Calculated properties

According to harmonic transition-state theory on r2SCAN+rVV10//rev-vdW-DF2, Al(N(CH3)2)2* + CoCl2* → Al(N(CH3)2)2Cl* + CoCl* on the Al/Co-terminated CoAl(110) surface (remark: the same calculation in rev-vdW-DF2 missed its lab check on barriers; the energy of spin polarization is rev-vdW-DF2's; may be too high, as its change with spin is borrowed; a lower minimum lies just before the saddle; the slab's lower magnetic state isn't used) has a log10 of the forward rate constant in s⁻¹ (200 °C, per site at unit coverages) of 6.4, a log10 of the forward rate constant in s⁻¹ (300 °C, per site at unit coverages) of 7.5 and a log10 of the forward rate constant in s⁻¹ (400 °C, per site at unit coverages) of 8.3.

According to harmonic transition-state theory on r2SCAN+rVV10//rev-vdW-DF2, the reaction PF2O* → PFO* + F* on Ir(111) (remark: the same calculation in rev-vdW-DF2 missed its lab check on barriers) has a log10 of the forward rate constant in s⁻¹ (200 °C) of -2.6, a log10 of the forward rate constant in s⁻¹ (300 °C) of 0.1, a log10 of the forward rate constant in s⁻¹ (400 °C) of 2.0 and a log10 of the backward rate constant in s⁻¹ (300 °C, per site at unit coverages) of 5.9.

At the harmonic transition-state theory on rev-vdW-DF2 level, the H2* + O* -> OH* + H* step on the Mo(111) slab (remark: this method missed its lab check on barriers) shows a log10 of the forward rate constant in s⁻¹ (200 °C, per site at unit coverages) of 7.8, a log10 of the forward rate constant in s⁻¹ (300 °C, per site at unit coverages) of 8.7, a log10 of the forward rate constant in s⁻¹ (400 °C, per site at unit coverages) of 9.2 and a log10 of the backward rate constant in s⁻¹ (300 °C, per site at unit coverages) of 6.9.

According to harmonic transition-state theory on r2SCAN+rVV10//rev-vdW-DF2, the reaction Ru(CH3C(O)CHC(CH2)O)(acac)2* → Ru(acac)2* + CH3C(O)CHC(CH2)O* on Ru(0001) (acac: acetylacetonate) (remark: the same calculation in rev-vdW-DF2 missed its lab check on barriers; close to its periodic image, so may depend on the cell's size; the barrier may be too low, as DFT didn't follow the whole path) has a log10 of the forward rate constant in s⁻¹ (200 °C) of 4.5, a log10 of the forward rate constant in s⁻¹ (300 °C) of 6.1, a log10 of the forward rate constant in s⁻¹ (400 °C) of 7.2 and a log10 of the backward rate constant in s⁻¹ (300 °C, per site at unit coverages) of 3.2.

At the harmonic transition-state theory on r2SCAN+rVV10//rev-vdW-DF2 level, the reaction Rh(acac)(CO)2* → Rh(CH3C(O)CHC(CH2)O)(CO)2* + H* on Rh(111) precovered with 10.2 H per nm² (1.57 nm² cell, acac: acetylacetonate) (remark: the same calculation in rev-vdW-DF2 missed its lab check on clean surfaces' barriers; the slab's lower magnetic state isn't used; may be too fast, as any rise to the separated fragments isn't counted) shows a log10 of the forward rate constant in s⁻¹ (200 °C) of 10.1, a log10 of the forward rate constant in s⁻¹ (300 °C) of 10.5, a log10 of the forward rate constant in s⁻¹ (400 °C) of 10.8 and a log10 of the reaction probability per collision from the gas (300 °C, if the layer doesn't block it) of 0.0.

At the harmonic transition-state theory on rev-vdW-DF2 level, the reaction Si3H8* → SiH3SiH2SiH2* + H* on Si-terminated C54-TiSi2(111) precovered with 10.3 Cl per nm² (1.36 nm² cell) (remark: this method missed its lab check on clean surfaces' barriers; the surface itself rearranges; the layer rearranges into a lower form than its reference; an adsorbed state may be short-lived; it may split as it lands; the layer has a lower arrangement that the search missed; counts from the reactant's rearranged layer; the top may be too high, as its layer is in a higher form than the reactant's; may include a further rebuilding of the surface) shows a log10 of the forward rate constant in s⁻¹ (200 °C) of -8.3, a log10 of the forward rate constant in s⁻¹ (300 °C) of -4.8 and a log10 of the forward rate constant in s⁻¹ (400 °C) of -2.3.

According to harmonic transition-state theory on r2SCAN+rVV10//rev-vdW-DF2, SiH2I* → SiHI* + H* on the Ni/Si-terminated NiSi(010) surface (lattice parameters b < a < c) (remark: the same calculation in rev-vdW-DF2 missed its lab check on barriers; the barrier may be too low, as DFT didn't follow the whole path) has a log10 of the forward rate constant in s⁻¹ (200 °C) of 10.4, a log10 of the forward rate constant in s⁻¹ (300 °C) of 10.8, a log10 of the forward rate constant in s⁻¹ (400 °C) of 11.1 and a log10 of the backward rate constant in s⁻¹ (300 °C, per site at unit coverages) of 3.5.

At the harmonic transition-state theory on RPBE//rev-vdW-DF2 level, the elementary step NH3* + F* → NH2* + HF* on β-Mo2N(001) with mixed Mo/N termination (remark: the program warned about an electronic state; a lower minimum lies just before the saddle) shows a log10 of the forward rate constant in s⁻¹ (200 °C, per site at unit coverages) of -2.2, a log10 of the forward rate constant in s⁻¹ (300 °C, per site at unit coverages) of 0.3 and a log10 of the forward rate constant in s⁻¹ (400 °C, per site at unit coverages) of 2.1.

At the harmonic transition-state theory on RPBE//rev-vdW-DF2 level, the reaction Ni(dmap)* + O* → Ni(CH3N(CH3)CH2C(CH3)O)* + OH* on Ni(111) (dmap: 1-dimethylamino-2-propoxide) shows a log10 of the forward rate constant in s⁻¹ (200 °C, per site at unit coverages) of 1.4, a log10 of the forward rate constant in s⁻¹ (300 °C, per site at unit coverages) of 3.5, a log10 of the forward rate constant in s⁻¹ (400 °C, per site at unit coverages) of 4.9 and a log10 of the backward rate constant in s⁻¹ (300 °C, per site at unit coverages) of 3.5.